First-principles data

Crystal, Symmetry, Case, Functional, Remark, E_form [eV atom⁻¹], lab value
RbSn2AsBr2, #187, -, SevenNet-l3i5 (machine-learned potential), -, -0.77, -
Ga4TeSe3, #156, -, rVV10, -, -0.48, -
m-HfO2, -, -, r2SCAN, doubtful: it includes the strain energy of another functional's geometry, -3.92, "formation enthalpy = -1144.7 kJ/mol, or -3.9547 eV/atom (monoclinic, 298 K)"
NbWAl6, P4/mmm, -, r2SCAN, doubtful: it includes the strain energy of another functional's geometry, -0.32, -
V3Cr3B8 (vanadium chromium boride), #25, -, PBE, -, -0.67, -
Al2PSb, P3m1, -, optB88-vdW, doubtful: it includes the strain energy of another functional's geometry, -0.41, -
CaAgVF6 (calcium silver vanadium fluoride), #163, -, PBE+U, -, -3.11, -
LaYNb2O8 (lanthanum yttrium niobium oxide), #5, -, PBEsol, doubtful: it includes the strain energy of another functional's geometry, -3.16, -
TaNbP2 (tantalum niobium phosphide), #8, -, PET-OMat-S (machine-learned potential), -, -0.96, -
τ-V2Co21B6, -, -, PBE, -, -0.25, -
In2AlP3 (indium aluminum phosphide), #156, -, rSCAN, doubtful: it includes the strain energy of another functional's geometry, -0.47, -
LaPd2As2 (lanthanum palladium arsenide), #123, -, PET-OMat-S (machine-learned potential), -, -0.86, -
intermetallic Lu5Ni2In4, #55, -, PBE, -, -0.52, -
Ga4Sb3Bi, P-4m2, -, SevenNet-0+D3(BJ) (machine-learned potential), -, -0.04, -
W3CoSi8, Immm, -, PET-OMat-S (machine-learned potential), -, -0.22, -
CrFe3, P4/mmm, -, LAK, doubtful: it includes the strain energy of another functional's geometry, 0.37, -
AgInTe2, R3m, -, PBE+D3, -, -0.21, AgInTe2 (I-42d): formation enthalpy = -123 kJ/mol
Ta2W2MoN5 (tantalum tungsten molybdenum nitride), #5, -, PBE, doubtful: it includes the strain energy of another functional's geometry, -0.56, -
AuCu4Al5, C2/m, -, PBE, -, -0.25, -
LiAlCl4, P-42c, -, PBE+D3, doubtful: it includes the strain energy of another functional's geometry, -1.78, -
Cd3Zn, Pm-3m, -, PET-OMat-S (machine-learned potential), -, 0.05, -
ZrSiC2, P3m1, P3m1 order with 38% unlike pairs, WC, doubtful: it includes the strain energy of another functional's geometry, -0.04, -
Zn3SeTe2, #156, -, PBE, -, -0.52, -
NaAuC2N2, #148, -, r2SCAN, -, -0.16, -